Computed values

[DD-r2SCAN] monoclinic IGZO (InGaZnO4) in P2/m, O interstitial, cation-ordered structure, lowest-energy configuration for each charge state (remark: the supercell may bias an open shell's anisotropy; not checked against measurements): P_min (q = +1, EF at VBM), lowest principal value of the elastic dipole tensor Pij (P > 0 for expansion) = 6.8 eV, elastic dipole tensor, middle principal component, q = +1, EF at VBM, positive if the defect expands the lattice = 10.2 eV, elastic dipole tensor, max. principal value (q = +1, EF at VBM, > 0 for expansion) = 24.5 eV